First-principles data

formula & space group & case & theory & remark & result & experiment \\
\hline
Au2Bi2O2SSe & P4mm & - & GW (G0W0 from r2SCAN) & - & calculated electronic band gap 0.49 eV & - \\
ZrGa2-type TiAl2 & - & (100) biaxial strain, ε = +0.75% & optB86b-vdW & - & density of states within about 0.2 eV of the Fermi energy 0.441 states/eV per atom & - \\
WP4 & C2/c & - & HSE06 & - & calculated electronic band gap 0.00 eV & - \\
Ir7Pd2 & P-62m & - & r²SCAN & without LO-TO splitting & maximum zone-center phonon frequency (no LO-TO splitting) 220 cm⁻¹ & - \\
LaYNi4Ga2 & P-6m2 & - & HSE12s & - & density of states within about 0.2 eV of the Fermi energy 0.471 states/eV per atom; Hill-averaged shear modulus GH 36.42 GPa; polycrystalline Young's modulus (Hill) 96.89 GPa; single-crystal elastic constant C11 179.6 GPa; single-crystal elastic constant C12 88.25 GPa; single-crystal elastic constant C13 54.41 GPa & - \\
Tl2CdSiS4 & I-42m & - & MACE-MPA-0 (machine-learned potential) & without LO-TO splitting & maximum zone-center phonon frequency (no LO-TO splitting) 467 cm⁻¹ & - \\
Rb2BaZn2S4 & P1 & - & PBEsol & - & energy difference ΔE with respect to the C2/m ordered configuration 26.93 meV atom⁻¹ & - \\
Sc2PdAu & P4/mmm & - & PBEsol & - & formation enthalpy -0.86 eV per atom & - \\
C4Cl4S3 & P-1 & - & HSE06+D3(BJ) & - & calculated lowest direct band-gap energy E_dir 3.167 eV & - \\
C8H8N4O2 & P21/c & at 1 GPa & r2SCAN+D3(BJ)-ATM & - & calculated lowest direct band-gap energy E_dir 4.645 eV & - \\
TaNb2N3 & R32 & - & r²SCAN & - & Hill-averaged shear modulus GH 239.3 GPa; polycrystalline Young's modulus (Hill) 581.7 GPa; single-crystal elastic constant C11 630.4 GPa; single-crystal elastic constant C12 209.6 GPa; single-crystal elastic constant C13 142.1 GPa; single-crystal elastic constant C33 828.2 GPa & - \\
BiOF & R-3m & - & r2SCAN-L & - & calculated lowest direct band-gap energy E_dir 3.402 eV & BiOF (P4/nmm): band gap = 3.4 eV \\
LaY2O4 & Cmcm & (001) biaxial strain, ε = +1.5% & r²SCAN & - & strain energy 5.593 meV atom⁻¹; average in-plane stress (σxx + σyy)/2 (tensile > 0) 4.012 GPa & - \\
LaPtAlGe & Cmcm & - & r²SCAN & - & cell volume per atom 21.1 A^3/atom & - \\
In2Al4N3As3 & P3m1 & +4.5% shear deformation between [0001] and [1-100] & PET-OMat-S (machine-learned potential) & - & strain energy 3.093 meV atom⁻¹; τ 1.238 GPa & - \\
MgZn6Te7 & R3m & (11-20) biaxial strain, ε = +0.75% & r²SCAN & - & calculated electronic band gap 1.72 eV & - \\